- GeSi4C5 (I-4m2), +2.4% uniaxial strain along [110]: GFN1-xTB (tight binding) volume 12 Å³ per atom
- IrNi7Si8 (Cm): PBE density of states within about 0.4 eV of the Fermi level 0.269 states/eV per atom
- tetragonal Pb$_2$BiNbO$_6$ (P4/mmm), on the lattice of Ba2BiNbO6: PBEsol mean distance to the nearest neighbour 2.248 Å, mean distance from the Pb site to its 12 nearest neighbours 3.024 Å
- cubic Nb (niobium) (Im-3m): optB86b-vdW bulk modulus 182 GPa [lab value: bulk modulus 170.2 GPa (bcc)]
- Sn2S3Te (C2), at 0.5 GPa: r²SCAN longest distance from S to its first shell of neighbours 2.424 Å, change in volume -3.998 %
- SnCdTe2 (P-6m2), at 2 GPa: revPBE density of states within about 0.2 eV of the Fermi level 0.330 states/eV per atom
- MnFeSSe, nanosheet, +2.4% uniaxial strain in its plane, at right angles to a shortest lattice vector: LDA (remark: doubtful) density of states within about 0.2 eV of the Fermi level 0.716 states/eV per atom, spin polarisation near the Fermi level -27.98 %, largest spin moment on one atom 2.205 μB
- orthorhombic NbWV$_2$O$_8$ (Pmmm): PBE lattice constant a 2.925 Å, lattice constant b 6.703 Å, lattice constant c 6.777 Å, density 6.332 g/cm³, mean distance to the nearest neighbour 1.978 Å
- rhombohedral Rb$_2$TeCl$_3$Br$_3$ (R3m), +4.5% uniaxial strain along [11-20]: HSE06@PBE calculated band gap 2.8 eV
- monoclinic PtP$_2$SnSe$_6$ (C2), +1% uniaxial strain along [001], other dimensions held: rev-vdW-DF2 mean electron effective mass 0.55 electron masses
- In2ScAlN4 (Pm), +2% biaxial strain in the (100) plane: PBEsol energy relative to the unstrained cell 9.799 meV/atom, mean in-plane stress, positive in tension 5.705 GPa
- NaSbP2 (Fd-3m): SevenNet-l3i5 (machine-learned potential) formation energy 0.9 eV per atom